Calculated properties

Compound  Space group  System  Method  Remark  Result
rock-salt HfC  Fm-3m  -2% uniaxial strain along [001]  PBE+SOC  -  near-Fermi-level density of states (DOS, window half-width ≈ 0.2 eV) 0.129 states/eV per atom
Li$_{6}$CS  #187  -  PBE+SOC  -  near-Fermi-level density of states (DOS, window half-width ≈ 0.2 eV) 0.104 states/eV per atom
B2 MgAu  #221  -  PBEsol  -  near-Fermi-level density of states (DOS, window half-width ≈ 0.2 eV) 0.272 states/eV per atom; ⟨v$_{F}$⟩ 13.03 10⁵ m/s
Ni4AgPdSn2  R3m  -  PBEsol  -  near-Fermi-level density of states (DOS, window half-width ≈ 0.2 eV) 0.622 states/eV per atom
TaNbC  #156  -  SCAN  -  near-Fermi-level density of states (DOS, window half-width ≈ 0.2 eV) 0.247 states/eV per atom; ⟨v$_{F}$⟩ 4.027 10⁵ m/s
Au$_{2}$InAs  #31  on the lattice of Pt2InAs  PBE  -  near-Fermi-level density of states (DOS, window half-width ≈ 0.2 eV) 0.299 states/eV per atom
PtPdNi$_{2}$  #12  -  WC  -  near-Fermi-level density of states (DOS, window half-width ≈ 0.2 eV) 1.466 states/eV per atom; ⟨v$_{F}$⟩ 2.616 10⁵ m/s; spin polarization around the Fermi energy -70.56 %; largest on-site spin moment 0.830 Bohr magnetons
B2 AlRu  Pm-3m  -  LDA  -  near-Fermi-level density of states (DOS, window half-width ≈ 0.2 eV) 0.752 states/eV per atom; ⟨v$_{F}$⟩ 5.823 10⁵ m/s
1T-VS$_{2}$  -  on the lattice of TaS2  LDA+SOC  doubtful  near-Fermi-level density of states (DOS, window half-width ≈ 0.2 eV) 0.893 states/eV per atom
Ru3Ag  Cmmm  -  r²SCAN  -  near-Fermi-level density of states (DOS, window half-width ≈ 0.2 eV) 1.299 states/eV per atom; ⟨v$_{F}$⟩ 3.633 10⁵ m/s
WVSeTe$_{3}$  #156  -  rev-vdW-DF2  doubtful  near-Fermi-level density of states (DOS, window half-width ≈ 0.2 eV) 0.284 states/eV per atom; spin polarization around the Fermi energy -13.09 %
LiTi3O4  Cmmm  at 5 GPa  PBE+U  -  near-Fermi-level density of states (DOS, window half-width ≈ 0.2 eV) 0.359 states/eV per atom
Ni$_{2}$AuSn  #225  -  optB88-vdW  -  near-Fermi-level density of states (DOS, window half-width ≈ 0.2 eV) 0.567 states/eV per atom; ⟨v$_{F}$⟩ 6.251 10⁵ m/s
NaYBi$_{6}$  #123  +2.25% uniaxial strain along [001]  PBEsol  -  near-Fermi-level density of states (DOS, window half-width ≈ 0.2 eV) 0.486 states/eV per atom; ΔE vs. the undeformed cell 0.887 meV atom⁻¹; uniaxial stress (tension positive) 0.639 GPa
NbW  #221  -  WC  -  near-Fermi-level density of states (DOS, window half-width ≈ 0.2 eV) 0.560 states/eV per atom; ⟨v$_{F}$⟩ 8.507 10⁵ m/s
WCS  C2/m  at 2.5 GPa  rev-vdW-DF2  -  near-Fermi-level density of states (DOS, window half-width ≈ 0.2 eV) 0.396 states/eV per atom